the reaction SiFCH3* → CH3* + SiF* on Si-terminated C49-TiSi2(021) (axes a < c < b) by harmonic transition-state theory on optB88-vdW//rev-vdW-DF2 (remark: the same calculation in rev-vdW-DF2 missed its lab check on barriers) -> log10 k$_{f}$(200 °C) in s⁻¹ -0.6, log10 k$_{f}$(300 °C) in s⁻¹ 1.6, log10 k$_{f}$(400 °C) in s⁻¹ 3.2, log10 of the backward rate constant in site⁻¹ s⁻¹ at 300 °C and unit coverages -0.7